{"formula": "monoclinic Pb7 S4 Se3", "sg": "Cm", "case": "neutral Pb vacancy (site 6 of 7), 42-atom supercell, referenced to the pure elements", "xc": "r2SCAN+rVV10", "remark": "doubtful: it includes the strain energy of another functional's geometry", "formation energy E_f [eV]": 2.60}
{"formula": "Mo2Ir5Pt", "sg": "Amm2", "xc": "MACE-MPA-0 (machine-learned potential)", "bulk elastic modulus [GPa]": 370}
{"formula": "hexagonal Al5 Co2", "sg": "P63/mmc", "case": "Ir substituting for Co (12-fold site), 1 out of 8", "xc": "r2SCAN+rVV10", "average DOS within approximately ±0.4 eV of the Fermi level [states/eV per atom]": 0.244}
{"formula": "La3IrIn3Sn2", "sg": "P31m", "xc": "r2SCAN", "average DOS within approximately ±0.4 eV of the Fermi level [states/eV per atom]": 0.366}
{"formula": "tetragonal As1 O5 Ta1(100) surface", "sg": "P4/n", "case": "10.0 Å slab", "xc": "r2SCAN", "conduction band minimum below the vacuum level [eV]": 5.17}
{"formula": "cinnabar-type mercury monoxide", "case": "Se substituting for Hg, 1 out of 12", "xc": "HSE06", "remark": "doubtful", "calculated largest energy gap near the Fermi level [eV]": 1.160, "expt.": "undoped HgO (Pnma): band gap = 2.15 eV (300 K)"}
{"formula": "orthorhombic Au1 Cu1 Ga2 Sc2", "sg": "Pmc21", "xc": "LAK", "average DOS within approximately ±0.4 eV of the Fermi level [states/eV per atom]": 0.439}
{"formula": "orthorhombic Au2 Cu2 In5 Sn3", "sg": "Fmm2", "xc": "BEEF-vdW", "remark": "doubtful: it includes the strain energy of another functional's geometry", "alloy formation enthalpy from the I-42m parent compounds Au4In5Sn3 and Cu4In5Sn3 [meV atom⁻¹]": 5.859}
{"formula": "tetragonal copper indium ditelluride", "sg": "I-42d", "case": "Co substituting for Cu, 1 out of 8", "xc": "BLYP", "remark": "doubtful: it includes the strain energy of another functional's geometry", "substitution energy [eV]": 0.61}
{"formula": "hexagonal Ca1 Cu6 Y2(10-10) surface", "sg": "P6/mmm", "case": "18.8 Å slab", "xc": "SG4", "remark": "doubtful", "average DOS within approximately ±0.2 eV of the Fermi level [states/eV per atom]": 0.621}
{"formula": "rhombohedral H2 Hf1 Se1", "sg": "R-3m", "case": "sheet, thickness 1 layer", "xc": "rVV10", "IP [eV]": 5.71}
{"formula": "orthorhombic Al4 Ta1 Ti1", "sg": "Cmcm", "xc": "MACE-MPA-0 (machine-learned potential)", "bulk elastic modulus [GPa]": 145}